1. O interstitial near the amorphous ZrO₂/amorphous Al₂O₃ interface, 2.6 Å from interface 2 in a-Al₂O₃, coordinated by 2 Al and 1 O in the +2 charge state and by 3 Al in the -2 charge state: DFT-HSE06 (remark: one site in one model; this method missed its lab check) isotropic O-17 hyperfine coupling of the atom with the most spin (charge state +1) -65.5 MHz